cubic SrF2(111) grown on hexagonal CaIn2P2(0001) / r2SCAN+rVV10 with HSE06 band edges / valence-band edge of SrF2 above that of CaIn2P2: -5.41 eV / conduction-band edge of SrF2 above that of CaIn2P2: 2.52 eV
rhombohedral CuAlO2(01-12) grown on cubic Ge(100) / r2SCAN+rVV10 with HSE06 band edges / valence-band edge of CuAlO2 above that of Ge: -2.19 eV / conduction-band edge of CuAlO2 above that of Ge: 0.632 eV
Fm-3m Li2S(110) on I-42d CuGaSe2(110) / r2SCAN+rVV10 with HSE06 band edges / valence-band edge of Li2S above that of CuGaSe2: -1.77 eV / conduction-band edge of Li2S above that of CuGaSe2: 1.19 eV
cubic PbSe(100) grown on cubic HfO2(111) / r2SCAN+rVV10 with HSE06 band edges / valence-band edge of PbSe above that of HfO2: 2.78 eV / conduction-band edge of PbSe above that of HfO2: -2.34 eV